According to transition-state theory on HSE06-D3(BJ)//r2SCAN+rVV10, the reaction H2O(g) → OH* + H* (dissociative adsorption; OH goes to the Si adatom and H to the Si rest atom) at an adatom and the nearest rest atom (bare Si and bare Si) on clean Si(111)-2×2 with adatoms (slab area 1.54 nm² per cell) (remark: r2SCAN+rVV10 missed its lab check on barriers) has a log10 of the gas-surface reaction rate per available site (s⁻¹) at a reactant partial pressure of 1 Torr and 400 °C of 3.8, a log10 of the gas-surface reaction rate per available site (s⁻¹) at a reactant partial pressure of 1 Torr and 600 °C of 3.4, a log10 of the gas-surface reaction rate per available site (s⁻¹) at a reactant partial pressure of 1 Torr and 800 °C of 3.3, a log10 of the gas-surface reaction rate per available site (s⁻¹) at a reactant partial pressure of 1 Torr and 1000 °C of 3.2, a lg(k/s⁻¹) for passage over the barrier from the adsorbed state at 400 °C of 10.8 and a lg(k/s⁻¹) for passage over the barrier from the adsorbed state at 600 °C of 10.9.
At the transition-state theory on RPBE//r2SCAN+rVV10 level, the ligand transfer F* + SiBr4 → Br* + SiFBr3, which hands Br to a top Zn atom (originally bonded to 4 F and 1 O) on fluorinated (101̄0)-oriented wurtzite ZnO, fluorine areal density 11.9×10¹⁴ cm⁻² (1.34 nm^2 surface supercell) (remark: r2SCAN+rVV10 missed its lab check on barriers; the surface is metastable, as it has a lower form) shows a base-10 logarithm of the forward rate per unoccupied site in s⁻¹, from the gas at 1 Torr, 150 °C of -15.7, a base-10 logarithm of the forward rate per unoccupied site in s⁻¹, from the gas at 1 Torr, 250 °C of -12.6 and a base-10 logarithm of the forward rate per unoccupied site in s⁻¹, from the gas at 1 Torr, 350 °C of -10.5.
According to transition-state theory on rev-vdW-DF2//r2SCAN+rVV10, the reaction GeH4(g) + H* → GeH3* + H2(g) (exchange with a surface group; the molecule's Ge atom gives one of its own H atoms to the leaving group, and takes the surface's) at a surface Si atom on H-covered Si(001)-2×1, with one Ge atom just under the site (2.36 nm² cell) (remark: not checked against measurements; a lower path may exist) has a log10 of the rate in s⁻¹ per unoccupied site for gas-phase reactant at 1 Torr crossing the barrier at 400 °C of -8.3, a log10 of the rate in s⁻¹ per unoccupied site for gas-phase reactant at 1 Torr crossing the barrier at 600 °C of -5.2, a log10 of the rate in s⁻¹ per unoccupied site for gas-phase reactant at 1 Torr crossing the barrier at 800 °C of -3.2 and a log10 of the rate in s⁻¹ per unoccupied site for gas-phase reactant at 1 Torr crossing the barrier at 1000 °C of -1.8.
At the transition-state theory on HSE06-D3(BJ)//r2SCAN+rVV10 level, the etch step (*O)2SiF2 + CH2F2(g) → (*O)SiF3 + *OCH2F (CH2F2 breaking the Si-O back bond; once the site has reacted with 1 HF) on a-SiO₂ surface with OH coverage of 4.1 nm⁻² (1.45 nm² slab cell, reaction at the Si with starting bonds of 1.57 and 1.58 Å to F and 1.60 and 1.61 Å to O, of which the 1.61 Å one is cleaved) (remark: r2SCAN+rVV10 missed its lab check on barriers; one patch of a glass that a learned potential made; one site of one small amorphous model; the surface is metastable, as it has a lower form) shows a log10 of the forward rate per vacant site (s⁻¹) from the gas at a reactant partial pressure of 1 Torr and 25 °C of -34.9, a log10 of the forward rate per vacant site (s⁻¹) from the gas at a reactant partial pressure of 1 Torr and 250 °C of -19.4, a log10 of the forward rate per vacant site (s⁻¹) from the gas at a reactant partial pressure of 1 Torr and 600 °C of -10.9, a log10 of the rate constant in s⁻¹ for passage from the adsorbed state through the TS at 25 °C of -31.2, a log10 of the rate constant in s⁻¹ for passage from the adsorbed state through the TS at 250 °C of -12.9 and a log10 of the rate constant in s⁻¹ for passage from the adsorbed state through the TS at 600 °C of -3.1.
According to transition-state theory on rev-vdW-DF2//r2SCAN+rVV10, the ligand transfer Cl* + CH3COOH → CH3COO* + HCl, which hands CH3COO to a top Hf atom (originally bonded to 4 O and 3 Cl) on chlorinated m-HfO₂(1̄11) with 9.2 Cl/nm² (1.31 nm^2 surface supercell) (remark: r2SCAN+rVV10 missed its lab check on barriers; includes the strain of a crowded layer) has a base-10 logarithm of the forward rate per unoccupied site in s⁻¹, from the gas at 1 Torr, 150 °C of -6.9, a base-10 logarithm of the forward rate per unoccupied site in s⁻¹, from the gas at 1 Torr, 250 °C of -5.6, a base-10 logarithm of the forward rate per unoccupied site in s⁻¹, from the gas at 1 Torr, 350 °C of -4.7, a lg(k/s⁻¹) at 150 °C, reactant already adsorbed of -0.2, a lg(k/s⁻¹) at 250 °C, reactant already adsorbed of 2.2 and a lg(k/s⁻¹) at 350 °C, reactant already adsorbed of 3.8.
At the transition-state theory on HSE06-D3(BJ)//r2SCAN+rVV10 with a ωB97M-V cluster correction level, the etch step (*Ge)3GeH + HF(g) → (*Ge)3GeF + H2(g) (HF replacing H) on Ge(111) with a monolayer of H (one on each outermost Ge atom) (supercell cross-section 1.25 nm²) (remark: r2SCAN+rVV10 missed its lab check on barriers) shows a log10 of the forward rate per vacant site (s⁻¹) from the gas at a reactant partial pressure of 1 Torr and 25 °C of -20.2, a log10 of the forward rate per vacant site (s⁻¹) from the gas at a reactant partial pressure of 1 Torr and 250 °C of -9.9, a log10 of the forward rate per vacant site (s⁻¹) from the gas at a reactant partial pressure of 1 Torr and 600 °C of -4.4 and a log10 of the rate constant in s⁻¹ for passage from the adsorbed state through the TS at 25 °C of -12.9.
According to transition-state theory on ωB97M-V//r2SCAN+rVV10, the reaction H2(g) + CH3* → H* + CH4(g) (exchange with a surface group; the molecule's H atom bonds to the surface group's C atom, and the rest of the molecule stays on the surface) at a surface In atom on otherwise H-covered InN(0001) (H on three top atoms in four, a neighbouring In bears H, 1.30 nm² cell) (remark: not checked against measurements) has a log10 of the rate in s⁻¹ per unoccupied site for gas-phase reactant at 1 Torr crossing the barrier at 400 °C of -4.1, a log10 of the rate in s⁻¹ per unoccupied site for gas-phase reactant at 1 Torr crossing the barrier at 550 °C of -2.8 and a log10 of the rate in s⁻¹ per unoccupied site for gas-phase reactant at 1 Torr crossing the barrier at 700 °C of -1.9.
According to transition-state theory on HSE06-D3(BJ)//r2SCAN+rVV10, the reaction CH4(g) → CH3* + H* (dissociative adsorption; CH3 goes to the Ga rest atom and H to the Ga adatom) at an adatom and the nearest rest atom (bare Ga and bare Ga) on clean GaN(0001)-2×2 with Ga adatoms (1.05 nm² cell) (remark: r2SCAN+rVV10 missed its lab check on barriers) has a log10 of the rate in s⁻¹ per unoccupied site for gas-phase reactant at 1 Torr crossing the barrier at 700 °C of -1.2, a log10 of the rate in s⁻¹ per unoccupied site for gas-phase reactant at 1 Torr crossing the barrier at 900 °C of -0.3 and a log10 of the rate in s⁻¹ per unoccupied site for gas-phase reactant at 1 Torr crossing the barrier at 1100 °C of 0.3.
According to transition-state theory on ωB97M-V//r2SCAN+rVV10, the reaction SiHCl3(g) → SiCl3* + H* (dissociative adsorption; SiCl3 goes to the C atom and H to the Si atom) at an atom of a step's edge and a top atom bonded to it (bare Si and bare C) on otherwise hydrogen-covered (0001̄) face of 4H-SiC with bilayer steps (periodic surface cell, 2.62 nm²) (remark: r2SCAN+rVV10 missed its lab check on barriers) has a log10 of the rate in s⁻¹ per unoccupied site for gas-phase reactant at 1 Torr crossing the barrier at 1100 °C of 2.4, a log10 of the rate in s⁻¹ per unoccupied site for gas-phase reactant at 1 Torr crossing the barrier at 1350 °C of 2.3, a log10 of the rate in s⁻¹ per unoccupied site for gas-phase reactant at 1 Torr crossing the barrier at 1600 °C of 2.3, a common logarithm of the rate constant in s⁻¹ for the adsorbed reactant to cross the barrier at 1100 °C of 11.1, a common logarithm of the rate constant in s⁻¹ for the adsorbed reactant to cross the barrier at 1350 °C of 11.3 and a common logarithm of the rate constant in s⁻¹ for the adsorbed reactant to cross the barrier at 1600 °C of 11.4.
According to transition-state theory on HSE06-D3(BJ)//r2SCAN+rVV10, the etch step SF6(g) → F (on 3 Mo) + SF5 (near the surface, with no covalent bond to it), where the SF5 is held as an anion (SF6 breaking its S-F bond) on monolayer MoS2, with one top S in 16 missing (supercell cross-section 1.40 nm²) (remark: not checked against measurements) has a log10 of the forward rate per vacant site (s⁻¹) from the gas at a reactant partial pressure of 1 Torr and 25 °C of -13.6, a log10 of the forward rate per vacant site (s⁻¹) from the gas at a reactant partial pressure of 1 Torr and 250 °C of -6.3, a log10 of the forward rate per vacant site (s⁻¹) from the gas at a reactant partial pressure of 1 Torr and 600 °C of -2.1, a log10 of the rate constant in s⁻¹ for passage from the adsorbed state through the TS at 25 °C of -8.6, a log10 of the rate constant in s⁻¹ for passage from the adsorbed state through the TS at 250 °C of 0.8 and a log10 of the rate constant in s⁻¹ for passage from the adsorbed state through the TS at 600 °C of 5.8.
At the transition-state theory on HSE06-D3(BJ)//r2SCAN+rVV10 level, the etch step CHF3(g) → CHF (on 1 N) + 2 F (each on 1 Si), with the surface's Si-N parted (CHF3 breaking its C-F bond) on bare β-Si3N4(0001) (1.50 nm² cell) (remark: not checked against measurements; the surface is metastable, as it has a lower form) shows a log10 of the forward rate per vacant site (s⁻¹) from the gas at a reactant partial pressure of 1 Torr and 600 °C of 4.5, a log (base 10) of the forward rate constant in 1/s at 25 °C, with the barrier measured from the start of the path of 9.2, a log (base 10) of the forward rate constant in 1/s at 250 °C, with the barrier measured from the start of the path of 10.8 and a log (base 10) of the forward rate constant in 1/s at 600 °C, with the barrier measured from the start of the path of 11.6.